DFT results

* Sr2TaReO6 (Fm-3m), wavelength: 633, thickness: 10: PBEsol, for the best-conducting or the mean polarisation energy of the lowest plasmon for the best-conducting or the mean polarisation 1.22 eV